Simulation summary

| formula | space group | case | method | remark | result |
|---|---|---|---|---|---|
| LaY | P-6m2 | +3.6% biaxial strain in the (0001) plane, other dimensions held | PBEsol | - | mean distance to the nearest neighbour 3.619 Å; shortest distance from Y to its first shell of neighbours 3.619 Å; longest distance from Y to its first shell of neighbours 3.741 Å |
| rhombohedral AgAuCl2 | R3m, #160 | - | PBEsol | - | mean distance to the nearest neighbour 2.545 Å; lattice constant a 4.021 Å; lattice constant c 19.83 Å; mean distance from the Cl site to its 4 nearest neighbours 2.693 Å |
| Al3PAs2 | Imm2 | -1.5% uniaxial strain along [010], other dimensions held | PBEsol | - | mean distance to the nearest neighbour 2.388 Å; shortest distance from P to its first shell of neighbours 2.357 Å; longest distance from P to its first shell of neighbours 2.382 Å |
| tetragonal NbZrN2 | P4/mmm, #123 | under uniaxial strain of -3% in the [110] direction, other dimensions fixed | PBE | - | mean distance to the nearest neighbour 2.186 Å; shortest distance from Zr to its first shell of neighbours 2.186 Å; longest distance from Zr to its first shell of neighbours 2.254 Å |
| YbTe | Fm-3m | on the lattice of EuTe | PBEsol | - | mean distance to the nearest neighbour 3.186 Å; mean distance from the Yb site to its 6 nearest neighbours 3.186 Å |
| monoclinic NbTaK6O16 | C2, #5 | (001) biaxial strain, ε_∥ = -3%, ε_⊥ = 0 | PBE | - | mean distance to the nearest neighbour 1.839 Å; shortest distance from Ta to its first shell of neighbours 2.015 Å; longest distance from Ta to its first shell of neighbours 2.068 Å |
| Fe3MnPtNi | P4mm | -2.25% biaxial strain in the (001) plane, other dimensions held | PBEsol | doubtful | mean distance to the nearest neighbour 2.447 Å; shortest distance from Ni to its first shell of neighbours 2.452 Å; longest distance from Ni to its first shell of neighbours 2.502 Å |
| trigonal SnHg2S3 | P-3m1, #164 | at the lattice parameters of Cd2SnS3 | PBEsol | - | mean distance to the nearest neighbour 2.745 Å; mean distance from the Hg site to its 6 nearest neighbours 2.753 Å |
| orthorhombic SnSi2 | Imm2, #44 | strained +3.38% in shear between [010] and [001] | PBE | - | mean distance to the nearest neighbour 2.453 Å; shortest distance from Sn to its first shell of neighbours 2.597 Å; longest distance from Sn to its first shell of neighbours 2.648 Å |
| MAX-phase Ti2CGe | - | under uniaxial strain of -2.25% in the [0001] direction, other dimensions fixed | PBEsol | - | mean distance to the nearest neighbour 2.243 Å; shortest distance from Ti to its first shell of neighbours 2.098 Å; longest distance from Ti to its first shell of neighbours 2.098 Å |
| orthorhombic Zn4MgSSe4 | Imm2, #44 | at the lattice parameters of MgCd4SSe4 | PBEsol | - | mean distance to the nearest neighbour 2.579 Å; mean distance from the Zn site to its 4 nearest neighbours 2.585 Å |
| Ga4TeSe2S | P3m1 | +3% biaxial strain in the (0001) plane, other dimensions held | PBE+D3(BJ) | - | mean distance to the nearest neighbour 2.501 Å; shortest distance from S to its first shell of neighbours 2.457 Å; longest distance from S to its first shell of neighbours 2.457 Å |
| orthorhombic NiCoFeMn | Pmm2, #25 | (001) biaxial strain, ε_∥ = +1.6%, ε_⊥ = 0 | PBEsol | - | mean distance to the nearest neighbour 2.396 Å; shortest distance from Co to its first shell of neighbours 2.407 Å; longest distance from Co to its first shell of neighbours 2.490 Å |
| tetragonal ZrPb3O5 | I4/mcm, #140 | at the lattice parameters of Pb3TiO5 | PBEsol | - | mean distance to the nearest neighbour 2.179 Å; mean distance from the Zr site to its 4 nearest neighbours 1.945 Å |
| cubic TlBr | Pm-3m, #221 | at the lattice parameters of TlCl | PBEsol | - | mean distance to the nearest neighbour 3.262 Å; mean distance from the Br site to its 8 nearest neighbours 3.262 Å |
| tetragonal Al5CuW2 | P4/mmm, #123 | (110) biaxial strain, ε_∥ = +1.6%, ε_⊥ = 0 | PBE | - | mean distance to the nearest neighbour 2.674 Å; shortest distance from W to its first shell of neighbours 2.674 Å; longest distance from W to its first shell of neighbours 2.904 Å |
| orthorhombic TiZrPb2O6 | Amm2, #38 | (001) biaxial strain, ε_∥ = +4.5%, ε_⊥ = 0 | PBEsol | - | mean distance to the nearest neighbour 2.027 Å; shortest distance from Pb to its first shell of neighbours 2.329 Å; longest distance from Pb to its first shell of neighbours 2.722 Å |
| tetragonal CdLi2SiTe4 | I-4, #82 | strained +2.25% in shear between [100] and [001] | PBE | - | mean distance to the nearest neighbour 2.643 Å; shortest distance from Te to its first shell of neighbours 2.540 Å; longest distance from Te to its first shell of neighbours 2.861 Å |
| monoclinic Pt3Ta5Si8 | Pm, #6 | (001) biaxial strain, ε_∥ = +2.25%, ε_⊥ = 0 | r2SCAN | - | mean distance to the nearest neighbour 2.499 Å; shortest distance from Si to its first shell of neighbours 2.367 Å; longest distance from Si to its first shell of neighbours 3.149 Å |
| orthorhombic In3As2Sb | Imm2, #44 | under uniaxial strain of -3% in the [100] direction, other dimensions fixed | PBE | - | mean distance to the nearest neighbour 2.689 Å; shortest distance from Sb to its first shell of neighbours 2.801 Å; longest distance from Sb to its first shell of neighbours 2.843 Å |
| orthorhombic Sn2AuNi5 | Amm2, #38 | under uniaxial strain of -4.5% in the [010] direction, other dimensions fixed | PBEsol | - | mean distance to the nearest neighbour 2.545 Å; shortest distance from Ni to its first shell of neighbours 2.531 Å; longest distance from Ni to its first shell of neighbours 2.724 Å |
| O3-CoNaO2 | - | under uniaxial strain of +2.4% in the [1-100] direction, other dimensions fixed | r2SCAN | - | mean distance to the nearest neighbour 2.034 Å; shortest distance from Co to its first shell of neighbours 1.942 Å; longest distance from Co to its first shell of neighbours 1.962 Å |
| SnCsI2Br perovskite | P4/mmm, #123 | under uniaxial strain of +2% in the [100] direction, other dimensions fixed | PBEsol | - | mean distance to the nearest neighbour 3.243 Å; shortest distance from I to its first shell of neighbours 3.090 Å; longest distance from I to its first shell of neighbours 3.152 Å |
| monoclinic Al2CuAg | P2/m, #10 | (001) biaxial strain, ε_∥ = +2.4%, ε_⊥ = 0 | PBE | - | mean distance to the nearest neighbour 2.716 Å; shortest distance from Cu to its first shell of neighbours 2.716 Å; longest distance from Cu to its first shell of neighbours 2.969 Å |